Calculated properties

SrRh₂Zn₂ [I4/mmm, No. 139], neutral Zn-on-Rh antisite defect (ZnRh) (4-fold site), 30-site supercell | DFT-PBEsol | average DOS within approximately ±0.4 eV of the Fermi level: 0.525 states/eV per atom
LaPd4Ge2 [P42/mnm], (001) surface, 9.8 Å film | WC (remark: doubtful: it includes the strain energy of another functional's geometry) | surface formation energy: 1.63 J/m2
In₅GaP₆ [C2, No. 5] | DFT-HSE06 | calculated largest energy gap near the Fermi level: 1.510 eV | calculated electronic gap between occupied and empty levels: 1.510 eV
YNiCu, (110) film, about 9 Å thick (on the ordered crystal's own axes), with Ag for the outermost Cu | DFT-PBEsol | average nearest-neighbor distance ⟨d_NN⟩: 2.475 angstrom | thickness between the outermost atoms: 8.583 angstrom | nearest-neighbor distance between a substituted site and the rest of the film: 2.499 angstrom
ScRh2NiB [P4/mmm], neutral B vacancy, 30-atom cell | DFT-PBEsol | average DOS within approximately ±0.4 eV of the Fermi level: 0.610 states/eV per atom
GaAlS₃ [R32, No. 155], neutral Ga vacancy (VGa), relative to the pure elements, supercell of 40 atoms | DFT-HSE06 (remark: doubtful: it includes the strain energy of another functional's geometry) | E_form: 6.06 eV
lakargiite (CaZrO₃) | DFT-HSE06 | calculated minimum direct band gap: 5.675 eV
Nb₃TeCl₇ [P3̄m1, No. 164] | PET-OMAD-S+D3(BJ) (machine-learned potential) | cell volume per atom: 21.9 Å³/atom
ScAu₄Zn₃ [P4/mmm, No. 123], neutral Au vacancy (VAu), 32-site supercell | DFT-PBEsol | average DOS within approximately ±0.4 eV of the Fermi level: 0.375 states/eV per atom
MgCdAgCu [F222, No. 22] | SevenNet-l3i5 (machine-learned potential) | cell volume per atom: 17.4 Å³/atom
Sr₂Ca₂Mg(110) surface [I4/mmm, No. 139], 14.7 Å thick | optB88-vdW | work function Φ: 2.69 eV
Pd₉NiSn₂ [P4/mmm, No. 123], Cd substituting for Pd (CdPd) (site 2 of 4), 2.78% Cd substitution | DFT-PBEsol (remark: doubtful) | total magnetization of the cell: 4.005 μ_B
CdMnBr4 [R-3m], neutral H interstitial, 24-atom cell | r2SCAN+rVV10 | total magnetization of the cell: 19 μ_B | max. atomic spin moment m_s: 4.529 μ_B
InSiTe₃ [P3̄1m, No. 162], Sr substituting for In (SrIn), 1 out of 6 | rVV10 (remark: doubtful) | substitution energy: -1.84 eV
La₂NiSn₄ [Amm2, No. 38] | WC | average DOS within approximately ±0.2 eV of the Fermi level: 0.503 states/eV per atom
gamma-PbGe₄O₉, In substituting for Ge (InGe) (site 3 of 3), 1 out of 8 | DFT-r2SCAN | a-axis lattice constant: 7.222 angstrom | b-axis length: 11.23 angstrom | unit-cell parameter c: 4.792 angstrom | average bond length at the dopant site (4 nearest neighbors): 2.089 angstrom | relative variation of the volume per atom: -0.596 %